We ran r²SCAN+rVV10 on wurtzite BeO with 25% Zn on the cation sublattice (zero external stress, single Be36Zn12O48 SQS cell, concerted ferroelectric switching via layered hexagonal geometry) and found that its volume per cation site at the transition state is 17.57 Å^3, its c/a at the transition state is 1.766 and its theoretical band gap Eg (at the transition state) is 4.0 eV.
When HfO2 (polar orthorhombic, No. 29) doped with Ca and Mo on 3.12% and 3.12% of the cation sites respectively (σ = 0, one Hf30CaMoO64 SQS supercell, coherent polarization reversal with polar/spacer layer exchange) is calculated with r²SCAN+rVV10 (remark: another path to the same state is lower), the volume per cation site at the transition state is 35.35 Å^3 and the theoretical band gap Eg (at the transition state) is 2.6 eV.
When polar orthorhombic (Pca21) Hf0.5Zr0.5O2 with La on 6.25% of the cation sites and Cl on 3.12% of the anion sites (stress-free, one quasi-random Hf15Zr15La2O62Cl2 cell) is calculated with r²SCAN+rVV10, the average volume per cation is 34.74 Å^3 and the average anion off-centering along the polar direction, relative to the fluorite sites is 0.315 Å.
We ran r²SCAN+rVV10 on rock salt AlN with In on 8.33% of the cation sites and Y on 8.33% of the cation sites (stress-free, one quasi-random Al40In4Y4N48 cell) and found that its average volume per cation is 18.43 Å^3.
When the polar Pca2₁ phase of ZrO2 with 6.25 cat.% Sr and compensating vacancies on 3.12% of O sites (Zr30Sr2O62 SQS supercell, one configuration, matched to the polar phase's (001) plane at +2% biaxial strain, own lowest-energy orientation) is calculated with r²SCAN+rVV10, the average volume per cation is 35.00 Å^3 and the in-plane film stress, averaged over the two in-plane directions (tensile > 0) is 4.3 GPa.
We ran r²SCAN+rVV10 on Pca2₁ HfO2 with 3.12% Sc on cation sites and 1.56% H on anion sites (zero external stress, single Hf31ScO63H SQS cell, lowest-lying free (unconstrained) switching path found, 32-f.u. cell) and found that its volume per cation site at the transition state is 32.82 Å^3 and its theoretical band gap Eg (at the transition state) is 4.8 eV.
When ZrO2 (polar orthorhombic, No. 29) doped with Ba and Nb on 6.25% and 12.5% of the cation sites respectively (fully relaxed, one Zr26Nb4Ba2O64 SQS, uniform shift-across (SA) switching path through Pbcm, O passing through the cation planes) is calculated with r²SCAN+rVV10, the volume per cation site at the transition state is 34.16 Å^3 and the theoretical band gap Eg (at the transition state) is 3.3 eV.
When polar orthorhombic (Pca21) Hf0.5Zr0.5O2 with Sr on 3.12% of the cation sites and compensating vacancies on 1.56% of the O sites ((001) film at +3% biaxial strain, one quasi-random Zr16Hf15SrO63 cell, lowest unconstrained path found for polarization reversal in 32 formula units) is calculated with r²SCAN+rVV10, the volume per cation site at the transition state is 35.37 Å^3 and the theoretical band gap Eg (at the transition state) is 3.9 eV.
When antipolar orthorhombic Hf0.5Zr0.5O2 (space group Pbca) in which aluminum and gadolinium substitute for 3.12% and 3.12% of the cations, respectively, and 1.56% of the oxygen sites are left empty to compensate (0 GPa, Hf15Zr15AlGdO63 quasirandom supercell, single configuration) is calculated with r²SCAN+rVV10, the average volume per cation is 33.34 Å^3.
When wurtzite ZnO with 25% Ca on the cation sublattice ((0001) film, -3% biaxial strain, one Zn36Ca12O48 SQS, lowest-barrier unconstrained switching path found, 48 f.u.) is calculated with r²SCAN+rVV10, the volume per cation site at the transition state is 25.50 Å^3, the c/a at the transition state is 1.685 and the theoretical band gap Eg (at the transition state) is 1.7 eV.
When Li-Hf co-doped wurtzite GaN with 2.08% Li and 4.17% Hf on the cation sites (zero external stress, single Ga45Hf2LiN48 SQS cell, concerted ferroelectric switching via layered hexagonal geometry) is calculated with r²SCAN+rVV10, the volume per cation site at the transition state is 22.42 Å^3, the c/a at the transition state is 1.415 and the theoretical band gap Eg (at the transition state) is 1.8 eV.
When antipolar orthorhombic (Pbca) ZrO2 where La occupies 6.25% of the cation sites and the O sublattice has 1.56% compensating and 3.12% uncompensated vacancies (0 GPa, Zr30La2O61 quasirandom supercell, single configuration) is calculated with r²SCAN+rVV10, the average volume per cation is 34.10 Å^3.